Computed values

compound  symmetry  method  remark  B/G  longitudinal elastic wave velocity (v_l) [km s⁻¹]  v_t [km s⁻¹]  Debye-averaged speed of sound [km s⁻¹]  Debye characteristic temperature [K]  lower limit of lattice thermal conductivity [W/m·K]
Th-Mn compound Th6Mn23  Fm-3m  DFT (r2SCAN)  metallic, and in good metals electrons carry most of the heat  1.30  4.07  2.51  2.77  313  0.73
Sn3GeO5  P21  DFT (r2SCAN)  -  1.37  3.60  2.19  2.41  282  0.68
Ba-Pd-Cu-Ga compound BaPdCu2Ga4  R-3m  DFT (r2SCAN)  metallic, and in good metals electrons carry most of the heat  2.23  4.05  2.14  2.40  268  0.65
Ni6InSb (nickel indium antimonide)  Pmm2  DFT (r2SCAN)  metallic, and in good metals electrons carry most of the heat  2.94  5.22  2.53  2.84  364  1.1